Simulation summary

Crystal; Case; Theory; Remark; Result
conversion of aqueous [BiCl(H2O)7]²⁺ to [BiCl(OH)(H2O)4]⁺ and H⁺ accompanied by loss of 2 H2O molecules; -; ωB97M-V/SMD//B3LYP-D4 with 12 explicit outer waters; "this method missed its lab check; the method's mean absolute error on like measurements is 1.6 log units"; "pK_a at 25 °C 2.2; standard reaction Gibbs energy at 25 °C 12.3 kJ/mol"
Ge(100)-2×1 saturated with one OH and one H per dimer (OH groups aligned on one side of the row); "band of the bend of OH bonded to Ge (the lower in wavenumber of 2 such; one mode per cell) at the reacting site after the step O-H* + SiMe3(NMe2) → O-SiMe3* + HNMe2, 1.3 nm² surface cell"; PBEsol; "not checked against measurements; the product may have lower forms"; surface-normal component of the infrared intensity per cell 54 km/mol